Computed values

| crystal | symmetry | theory | result |
|---|---|---|---|
| Cd1 Cu2 S3 Se1 Si1 | Pmn2_1 | DFT (r2SCAN) | modulus of rigidity (G) 29 GPa; tensile modulus 78 GPa |
| Al1 Cu2 In1 Se4 | I-4 | DFT (r2SCAN) | formation energy -0.7 eV/atom |